r2SCAN on HSE06 geometries run on diamond cubic silicon [Fd-3m], Sn-Co pair (Sn_{Si}–Co_{i}), charge +1, spin 1, about C2v symmetry, nucleus: Si with 4 Si at 2.36 to 2.39 Å and 1 Co at 2.70 Å, 2.7 Å from the atom with the most spin (remark: the isotropic part lacks core polarization) finished: isotropic ²⁹Si hyperfine coupling a = -4.78 MHz, axial ²⁹Si hyperfine coupling b (A∥ = a + 2b) = 0.95 MHz
HISS run on rutile (titanium dioxide), Tc incorporated on the Ti sublattice, total spin moment of 2 μB in the -1 charge state and 3 μB in the -2 charge state (remark: a lower electronic state was found; other motions may carry the capture; depends on the cell's size; the host also self-traps holes; from an extrapolated curve; such barriers missed their lab check, and real ones can be far lower) finished: Marcus capture barrier (hole capture at charge -2) = 1.22 eV
r2SCAN ΔSCF on r2SCAN+rVV10 geometries run on α-cristobalite SiO2(101) with 4.9 single silanols per nm², N atom (in C8H19HfN2; bonded to 2 C and Hf) of the adsorbed product of the step O-Hf(NEt2)3* → O-Hf(NEt2)(NEtCHMe)* + HNEt2 (earlier: Hf(NEt2)4 binds at O-H and loses NEt2 as HNEt2), coverage 0.61 per nm² (remark: not checked against measurements; the product may have lower forms) finished: core-level N 1s binding-energy shift (relative to N bonded to 2 C and Hf in gaseous Hf(NEt2)4) = -0.21 eV, initial-state part of the N 1s shift (relative to N bonded to 2 C and Hf in gaseous Hf(NEt2)4) = 0.25 eV
PBEsol on r2SCAN+rVV10 geometries run on m-Hf0.5Zr0.5O2 (-111) slab in vacuum (P21/c, 6 cation layers), Hf and Zr in alternate planes, with 2 H2O taken up on each face, doped with 2 La for Hf and 1 O vacancy per 44 Å² cell, dopants in the outermost cation layer at the face with the higher vacuum level before doping (remark: the same calculation in r2SCAN+rVV10 missed its lab check; includes a lasting rearrangement of the host) finished: segregation energy from the film's middle (negative if favorable) = -1.070 eV per La
r2SCAN+rVV10 run on hydroxylated (-111) face of monoclinic-phase HfO2 bearing 2.3 terminal and 2.3 bridging OH groups per square nanometer, surface Hf atom (bonded to 6 O, and to N of the adsorbate; 1.8 Å below the adsorbate-free surface's top heavy atom; one of 2 alike) beside the adsorbed product of the step O-Zr(NMe2)3* + H2O → O-Zr(NMe2)2(OH)* + HNMe2 (earlier: Zr(NMe2)4 binds at O-H and loses NMe2 as HNMe2), surface coverage 0.76 nm⁻² (remark: the product may have lower forms) finished: shortest bond length Hf-O = 2.08 Å, longest bond length Hf-O = 2.28 Å, bond length Hf-N (to the adsorbate) = 2.37 Å
PBEsol ΔSCF on r2SCAN+rVV10 geometries run on β-Si3N4(0001) with 6.0 NH2 and 6.0 NH per nm², N atom (in C4H13N2Si; bonded to 2 H and Si; accepting an H bond from N) of the adsorbed product of the step N-SiH2(NHtBu)* + NH2 → N-SiH(NH2)(NHtBu)* + H (earlier: SiH2(NHtBu)2 binds at N-H and loses NHtBu as tBuNH2), coverage 0.67 per nm² (remark: its lab check passed, but had no case like this; the product may have lower forms) finished: core-level N 1s binding energy (from the vacuum level of the adsorbate-free surface, calibrated to one measured line) = 402.77 eV, core-level N 1s binding-energy shift (relative to the substrate's own line) = 2.22 eV
ωB97M-V/C-PCM//B3LYP-D4 run on aqueous cleavage of the Si-O bond of Si(OSiH3)(OH)2-OH (a cluster model of SiO2) by OH⁻, 3 added explicit waters, c(etchant) = 1 mol/L, along the associative path (remark: this method missed its lab check) finished: Gibbs energy of the reactant complex relative to the separated reactants (25 °C) = -18.6 kJ/mol, Gibbs energy of the first transition state relative to the separated reactants (Si-O forms, 25 °C) = 28.9 kJ/mol, Gibbs energy of the intermediate relative to the separated reactants (adduct, 25 °C) = 3.0 kJ/mol, Gibbs energy of the second transition state relative to the separated reactants (Si-O breaks and H transfer, 25 °C) = 32.2 kJ/mol, Gibbs energy of the product complex relative to the separated reactants (25 °C) = -19.4 kJ/mol
r²SCAN run on amorphous indium zinc oxide with an atomic In:Zn ratio of 5:1, In atom (bonded to 6 O; 3.04 Å from the defect) at interstitial H (charge +1; as a hydroxyl; nearest metals Zn at 2.4 Å, In at 2.6 Å, In at 2.7 Å, In at 3.0 Å and In at 3.1 Å) (remark: such values missed their lab check, which had only other elements; a learned potential made the glass) finished: quadrupole coupling C_Q of ¹¹⁵In = 138 MHz, field-gradient asymmetry η = 0.55
HSE06+D3(BJ) run on O-vacancy defect close to the Al2O3 (amorphous)/SnO(001) heterointerface, 2.8 Å from the interface 2 plane, in SnO, coordinated to 4 Sn (remark: one site in one model; one charge is only metastable; not converged with the cell's size; this method missed its lab check) finished: transition level above valence band of SnO (+2/+1) = -0.13 eV, transition level below conduction band of SnO (+2/+1) = 0.37 eV, transition level above valence band of amorphous Al2O3 (+2/+1) = 3.17 eV, transition level below conduction band of amorphous Al2O3 (+2/+1) = 2.27 eV
PBEsol (partly with r2SCAN force constants) + T-matrix run on alpha-Al2O3 [R-3c], Au on Al's site, charge -2, Au relaxed off the site (remark: not checked against measurements; the defect's scattering is probably a little low; a charged defect's resonance can depend on the cell's size) finished: lowest resonant phonon-scattering frequency (sharp or broad, from the scattering phase shifts) = 2.2 THz
HSE run on interfacial In dangling bond backed by two P and one O, with H added, in Al2O3 on In-terminated InP(001), depth 0.3 Å in InP from interface 2, between its lower cation-terminated (001) face and Al2O3 (remark: one site in one model; shallow levels aren't counted; a lower structure may be missing; a form with H as a separate proton is probably lower) finished: stable charge across the gap of InP = 0.00 e
r²SCAN run on In-Ga-Zn oxide (amorphous, 2:1:3 metal atomic ratio), In atom (bonded to 5 O; 3.37 Å from the defect) at interstitial H (charge -1; as a hydroxyl; nearest metals Zn at 2.5 Å, Zn at 2.5 Å, In at 2.7 Å, Ga at 2.7 Å and Zn at 3.2 Å) (remark: such values missed their lab check, which had only other elements; a learned potential made the glass; it may ionize in a larger cell; metals trap two of the electrons, and in HSE06 such forms are almost never as stable as charge +1) finished: quadrupole coupling C_Q of ¹¹⁵In = 211 MHz, field-gradient asymmetry η = 0.46
ωB97M-V//ωB97X-D3(BJ) run on gas-phase dissociation MnCp(C2H4)(CO)2 → Mn(C2H4)(CO)2 + Cp (remark: not checked against measurements; the double hybrid and the other functionals disagree) finished: bond dissociation energy at 0 K = 3.68 eV
HSE run on HZO [Pc], La-N pair (La_{Zr}–N_{O}), polar orthorhombic phase, Hf and Zr in alternate (001) planes, charge +1, spin 1/2, on the O site with 2 Hf and 2 Zr at a mean 2.19 Å, about C1 symmetry, nucleus: Zr with 6 O at 1.97 to 2.25 Å and 1 N at 2.17 Å, 2.17 Å from the atom with the most spin (remark: the sign means little, as η is near 1) finished: quadrupole coupling eQVzz/h of ⁹¹Zr = 40.0 MHz, field-gradient asymmetry η = 0.97
rev-vdW-DF2 run on bare Au(111) surface, ordered monolayer of the amine C6H7N (R-NH2 → RNH2*, R = phenyl), 3.43 molecules/nm², 1 per cell (remark: without the herringbone reconstruction) finished: mean number of bonds to the surface = 1 per molecule, bond length from the molecule's N to the surface's Au = 2.52 Å
HSE run on interstitial hydrogen in amorphous indium gallium zinc oxide (In:Ga:Zn = 3:1:1), averaged over 8 sites with In1Zn1 surroundings (remark: a learned potential made the glass; not checked against measurements; in r2SCAN it would probably ionise first at some sites) finished: lowest single-hop barrier (charge -1, H moves among the metals) = 0.68 eV
rev-vdW-DF2 run on reaction cyclo[C(CH)CHCHCHCH]* → cyclo[CCHCHCHCH]* + CH* on Si-terminated HfSi(210) (axes b < c < a) (remark: this method missed its lab check) finished: activation barrier from the adsorbed reactant = 1.56 eV
GGA-PBEsol run on cubic nickel [Fm-3m], freestanding [111]-oriented nanowire, 0.56 nm in diameter,, 14 atoms per unit cell, T = 300 K, transport along the wire axis (remark: not checked against measurements; a lower magnetic state may have been missed) finished: ballistic conductance = 2.44 G₀, ballistic conductance per cross-sectional area = 0.781 ×10¹⁵ S/m², ratio to the bulk's ballistic conductance per area = 0.429, ratio to the bulk's conductivity (at the same constant relaxation time) = 0.274, share of the ballistic conductance in the majority spin channel = 37 %
DD-r2SCAN run on c-boron nitride, C-S pair (C_{N}–S_{N}), minimum-energy configuration at every charge state (remark: not checked against measurements) finished: relaxation volume (charge +1, Fermi level at the valence band top) = 11.0 Å³, relaxation volume (charge +1, Fermi level at the conduction band bottom) = 11.6 Å³, slope of the formation energy with tensile biaxial strain in the (001) plane (charge +1, Fermi level at the valence band top, minimum over orientations) = -472 meV/%, slope of the formation energy with tensile biaxial strain in the (001) plane (charge +1, Fermi level at the valence band top, maximum over orientations) = -384 meV/%, slope of the formation energy with tensile strain under uniaxial stress along [110] (charge +1, Fermi level at the valence band top, minimum over orientations) = -239 meV/%, slope of the formation energy with tensile strain under uniaxial stress along [110] (charge +1, Fermi level at the valence band top, maximum over orientations) = -148 meV/%
transition-state theory with Eckart tunneling on PW6B95-D3(BJ)//ωB97X-D3(BJ) run on gas-phase abstraction Co(EtCp)2 + OH → Co(cyclo[C(CH2CH2)CHCHCHCH])(EtCp) + H2O (remark: not checked against measurements) finished: log10 of the rate constant in cm³ molecule⁻¹ s⁻¹ (100 °C, high-pressure limit) = -11.7, log10 of the rate constant in cm³ molecule⁻¹ s⁻¹ (200 °C, high-pressure limit) = -12.0, log10 of the rate constant in cm³ molecule⁻¹ s⁻¹ (300 °C, high-pressure limit) = -12.1, log10 of the rate constant in cm³ molecule⁻¹ s⁻¹ (400 °C, high-pressure limit) = -12.2
r2SCAN ΔSCF run on monoclinic HfO2(010) film with W(110) top and bottom electrodes and 5.6 × 10¹⁴ cm⁻² of extra oxygen, O atom (bonded to 1 W at 1.99 Å and 2 Hf at 2.09 to 2.14 Å; 2.2 Å from the defect's centre; 2.1 Å into the monoclinic HfO2(010) from the electrode's outer plane) at an O vacancy (1.8 Å into the monoclinic HfO2(010) from the electrode's outer plane) in a stack (remark: atoms' shifts narrowly missed their lab check; one small model of the interface; the oxide's binding energies are probably too high) finished: core-level O 1s binding energy (from the Fermi level, calibrated to one measured line) = 530.35 eV
LDA on r2SCAN+rVV10 geometries run on shorted parallel-plate capacitor made of (0001)-oriented WZ Zn0.67Mg0.33O and (001)-oriented, nickel-terminated NiAl electrodes, 8 cation layers thick, ordered alloy with zigzag minority-cation chains, CsCl-type NiAl strained to match the film, abrupt interfaces, single domain (remark: the same calculation in r2SCAN+rVV10 missed its lab check; a band edge is near the Fermi level in r2SCAN+rVV10, so carriers may spill into the film; includes any change in the interface's bonding) finished: change in the electron barrier on polarization switching (pointing away from the electrode minus toward it) = -0.39 eV
harmonic transition-state theory on RPBE//rev-vdW-DF2 run on *CH3F → *CH3 + *F on Mo5Si3(110) (Si-terminated) (remark: a structure isn't fully relaxed) finished: log10 of the backward rate constant in s⁻¹ (300 °C, per site at unit coverages) = -7.8, log10 of the reaction probability per collision from the gas (300 °C) = -10.1
LC-ωPBE-D3(BJ)/SMD//B3LYP-D4 run on the aqueous cleavage of the Si-O bond of Si(CH3)(OH)2-OSiH3 (a cluster model of a low-k organosilicate) by H3PO4 with H3O⁺, 3 further explicit waters, etchant at 1 mol/L, its parts already together, an alternative to the lowest path found, direct path with no adduct (remark: this method missed its lab check) finished: Gibbs energy barrier at 25 °C (largest rise from the reactants or any minimum reached first) = 77.9 kJ/mol